{"formula": "S-doped Ru (10-11) GB (substitutional, tight site)", "xc": "LDA (SIESTA, on a learned potential's structure, single-ζ)", "specific resistance γ_R [fΩ m²]": 0.7475}
{"formula": "Σ5(310) Cu GB with S_Cu at the compressed site", "xc": "LDA (SIESTA, unrelaxed, minimal basis)", "specific resistance γ_R [fΩ m²]": 0.75}
{"formula": "Mo Σ13(320) GB with substitutional S at the small-volume site", "xc": "LDA (SIESTA, on a learned potential's structure, single-ζ, mesh ang: 28, reach ang: 12, transmission mesh ang: 130)", "specific resistance γ_R [fΩ m²]": 0.7816}
{"formula": "Σ27(115) grain boundary in Cu with one vacancy at the loose site and one at the tight site", "xc": "r2SCAN (our DFT code, on a learned potential's structure)", "specific resistance γ_R [fΩ m²]": 0.08522}
{"formula": "a Σ3(111) grain boundary in Co with N for its tight atom, in a 4-fold cell", "xc": "LDA (SIESTA, relaxed, single-ζ)", "specific resistance γ_R [fΩ m²]": 0.6408}
{"formula": "Ru bicrystal boundary on (11-21)", "xc": "LDA (SIESTA, on a learned potential's structure, single-ζ)", "specific resistance γ_R [fΩ m²]": 0.4013}
{"formula": "Cu Σ11(332) grain boundary with C at interstitial site 1, C substituted at the loose site and S substituted at the tight site", "xc": "LDA (CP2K, on a learned potential's structure)", "specific resistance γ_R [fΩ m²]": 0.8664}
{"formula": "(10-11) grain boundary in ruthenium with oxygen occupying interstice 1 and replacing the host atom at the spacious site", "xc": "LDA (CP2K, on a learned potential's structure)", "specific resistance γ_R [fΩ m²]": 0.9414}
{"formula": "Mo Σ5(310) grain boundary", "xc": "LDA (SIESTA, on a learned potential's structure, single-ζ)", "specific resistance γ_R [fΩ m²]": 0.6094}
{"formula": "a Σ5(310) grain boundary in W with Si in hole 1", "xc": "LDA (CP2K, on a learned potential's structure)", "specific resistance γ_R [fΩ m²]": 1.366}
{"formula": "(11-24) ruthenium grain boundary containing an interstitial carbon impurity in cavity 2", "xc": "r2SCAN (our DFT code, on a learned potential's structure)", "specific resistance γ_R [fΩ m²]": 0.5516}
{"formula": "a Σ3 twist (110) grain boundary in Mo with O in hole 1", "xc": "r2SCAN (our DFT code, on a learned potential's structure)", "specific resistance γ_R [fΩ m²]": 1.168}
{"formula": "Rh Σ5(210) GB with S and F interstitials at sites 1 and 2, respectively", "xc": "r2SCAN (CP2K, on a learned potential's structure)", "specific resistance γ_R [fΩ m²]": 0.8636}
{"formula": "a Σ9(221) grain boundary in Cu with C in hole 3, in a 2-fold cell", "xc": "r2SCAN (our DFT code, on a learned potential's structure)", "specific resistance γ_R [fΩ m²]": 0.3615}
{"formula": "Mo Σ5(310) grain boundary co-doped with one C atom in each of voids 1 and 2 and one O atom in place of Mo at the compressed site", "xc": "r2SCAN (CP2K, on a learned potential's structure)", "specific resistance γ_R [fΩ m²]": 1.540}
{"formula": "Σ17(530) Mo grain boundary doped interstitially with C at position 1", "xc": "r2SCAN (CP2K, on a learned potential's structure)", "specific resistance γ_R [fΩ m²]": 0.7652}